First-principles data

crystal & space group & case & method & result & measured \\
\hline
Ga3AlN3P & R3m & - & HLE17 & calculated E$_{g}$ (direct) 0.522 eV & - \\
monoclinic NO$_{2}$ & - & at p = 6 GPa & DD-RSH-CAM & calculated E$_{g}$ (direct) 6.441 eV & - \\
Br$_{4}$C$_{2}$S$_{2}$ & P2$_{1}$/c & lattice fixed to that of C$_{2}$Cl$_{4}$S$_{2}$ & HSE06+D3(BJ) & calculated E$_{g}$ (direct) 3.709 eV & - \\
Al$_{2}$MnV & F-43m & - & r2SCAN & calculated E$_{g}$ (direct) 0.549 eV & - \\
MoO$_{4}$Zn & C2/c & - & HISS & calculated E$_{g}$ (direct) 5.293 eV; harmonic average of the effective mass of holes over crystal directions 1.863 m₀ & MoO4Zn (wolframite, P2/c): band gap = 3.22 eV \\
Bi$_{3}$Cd$_{2}$CsMg$_{2}$ & P4mm & - & HSE06 & calculated E$_{g}$ (direct) 0.483 eV & - \\
Mg2ZnS3 & P-3m1 & on the lattice of Mg2ZnSe3 & PBEsol & calculated E$_{g}$ (direct) 1.793 eV & - \\
CaHfK$_{2}$S$_{4}$ & P2/m & - & QSGW & calculated E$_{g}$ (direct) 3.279 eV & - \\
Cl$_{3}$GeNa & R3c & +2.25% biaxial strain in (0001), no Poisson relaxation & LDA & calculated E$_{g}$ (direct) 3.974 eV & - \\
CdO & P63mc & - & N12-SX & calculated E$_{g}$ (direct) 1.109 eV & CdO (rock salt, Fm-3m): smallest direct gap = 2.3 eV \\
ordered In$_{2}$Se$_{2.5}$S$_{0.5}$ & Cm & -2.4% uniaxial strain parallel to [010] & r²SCANh & calculated E$_{g}$ (direct) 1.581 eV & - \\
ordered Ag$_{2}$Te$_{0.5}$Se$_{0.5}$ & P4mm & - & HSE06 & calculated E$_{g}$ (direct) 2.494 eV; harmonic average of the effective mass of holes over crystal directions 0.469 m₀ & - \\